Computed values

ScAl [No. 221], randomly distributed Sc vacancies, c = 6.1/100 per lattice site, or 12% relative to Sc sites only
functional: PBEsol
ρ_calc: 3.03 g cm⁻³
relative volume difference from the pristine crystal with the same number of sites (uncertain by 0.5 percentage points or more): -3.3 %

monoclinic (P21/c) ZrO2 with Ce on 12.5% of the cation sites, with the dopants filling adjacent cation planes in turn, normal to the polar phase's b axis, stress-free, Zr28Ce4O64 cell
functional: r²SCAN+rVV10
mass density ρ: 5.992 g cm⁻³
effective frequency of the polar lattice vibrations: 330 cm-1

monoclinic (P21/c) ZrO2 with uncompensated vacancies on 1.56% of the O sites, clamped to the polar phase's (111) plane at +2% biaxial strain, in its own lowest orientation, Zr32O63 cell
functional: r²SCAN+rVV10
mass density ρ: 6.019 g cm⁻³
effective frequency of the polar lattice vibrations: 342 cm-1

tetragonal P42/nmc HfO₂ with Er substituting 6.25% of the cation sites and charge-compensating vacancies on 1.56% of the O sites, in-plane lattice fixed to the polar phase's (001) plane at -2% biaxial strain, most stable orientation of this phase, one Hf₃₀Er₂O₆₃ special quasirandom structure
functional: r²SCAN+rVV10
mass density ρ: 10.732 g cm⁻³
effective frequency of the polar lattice vibrations: 217 cm-1

tetragonal P42/nmc Hf₀.₅Zr₀.₅O₂ with In substituting 18.8% of the cation sites and charge-compensating vacancies on 4.69% of the O sites, fully relaxed, single Hf₁₃Zr₁₃In₆O₆₁ SQS
functional: r²SCAN+rVV10
remark: the tetragonal cell is distorted, and is tetragonal only on average; nearer to cubic than to tetragonal
mass density ρ: 8.046 g cm⁻³
effective frequency of the polar lattice vibrations: 267 cm-1

structurally amorphous Cu₅₀Si₅₀, prepared by the melt-quenching technique
functional: PBEsol
remark: a learned potential made the glass
dens.: 5.47 g cm⁻³

hafnium nitride (HfN) [No. 225], randomly distributed C_N substitutional defects, c = 12.0/100 per lattice site, or 24% relative to N sites only
functional: PBEsol
ρ_calc: 13.8 g cm⁻³
relative volume difference from the pristine crystal with the same number of sites (uncertain by 0.5 percentage points or more): 2.0 %

defective monoclinic ZrO₂ (P21/c) containing non-charge-compensated O vacancies, 3.12% of O sites, sharing the in-plane lattice of the polar phase's (111) film at 0% biaxial strain, in the orientation where its own energy is lowest, Zr₃₂O₆₂ computational cell
functional: r²SCAN+rVV10
remark: the monoclinic phase is strongly distorted
mass density ρ: 5.747 g cm⁻³
effective frequency of the polar lattice vibrations: 268 cm-1

wz-Al₀.₇₅Sc₀.₂₅N with a cation-site Gd concentration of 16.7%, fully relaxed, single Al₂₈Sc₁₂Gd₈N₄₈ SQS
functional: r²SCAN+rVV10
mass density ρ: 4.494 g cm⁻³
effective polar phonon frequency perpendicular to the c axis: 553 cm-1
effective polar optical phonon frequency parallel to the c axis: 447 cm-1

vacancy-compensated La-doped Hf₀.₇₅Zr₀.₂₅O₂ (monoclinic, P21/c) with 12.5% La on cation sites and 3.12% vacancies on O sites, fully relaxed, single Hf₂₁Zr₇La₄O₆₂ SQS
functional: r²SCAN+rVV10
mass density ρ: 8.596 g cm⁻³
effective frequency of the polar lattice vibrations: 320 cm-1

wurtzite-structure GaN containing 16.7 at.% calcium and 16.7 at.% germanium relative to total cations, fully relaxed, single Ga₃₂Ca₈Ge₈N₄₈ SQS
functional: r²SCAN+rVV10
mass density ρ: 5.411 g cm⁻³
effective polar phonon frequency perpendicular to the c axis: 501 cm-1
effective polar optical phonon frequency parallel to the c axis: 478 cm-1

wurtzite Al0.67Sc0.33N with B on 16.7% of the cation sites, (0001) film at +1% biaxial strain, one quasi-random Al24Sc16B8N48 cell
functional: r²SCAN+rVV10
mass density ρ: 3.341 g cm⁻³
effective polar phonon frequency perpendicular to the c axis: 585 cm-1
effective polar optical phonon frequency parallel to the c axis: 425 cm-1